Calculations on Ti2TaNbSi2Ge2 (Pmm2) (periodic 1/1 multilayer) with PBE yield a mean distance from Nb to its 12 nearest neighbours of 2.853 Å. With PBEsol, we obtain for Ta2Nb2Si3Ge (Pm) a mean distance from Nb to its 12 nearest neighbours of 2.851 Å.